C4H12Br4FeP (space group No. 216)
functional: GW (G0W0 from r²SCAN)
calculated bandgap: 4.5 eV

Mo4AlTa3Nb8 (space group No. 221)
functional: r2SCAN
remark: doubtful: two programs disagree under PBEsol
real part of the complex refractive index at 589 nm: 3.029
589 nm extinction coefficient: 3.767

Zn4SbP3I4 (space group No. 8)
functional: PBEsol0
calculated minimum direct energy gap: 1.188 eV

AlInIr2Ti2Mg2 (space group No. 115)
functional: PBEsol
remark: doubtful: two programs disagree under PBEsol
average electron effective mass: 1.67 m_0

W3CAs (space group Cmcm)
functional: r2SCAN
formation energy per atom: 0.2 eV/atom

rock-salt TaC (space group No. 225)
functional: r2SCAN
electronic density of states near the Fermi level (within about 0.2 eV): 0.301 states/eV per atom
⟨v_F⟩: 9.958 10⁵ m/s

Bi2YInO6 (space group Pc), +1.2% biaxial strain in the (001) plane
functional: r2SCAN
remark: doubtful
average electron effective mass: 1.28 m_0

Ru2LuGeC (space group No. 63)
functional: PBEsol
ρ_calc: 10.28 g/cm^3
average nearest-neighbor distance: 2.122 Å
a: 3.741 Å
unit-cell edge length b: 11.11 Å
c: 7.180 Å
average Lu-site bond length (4 nearest neighbors): 2.636 Å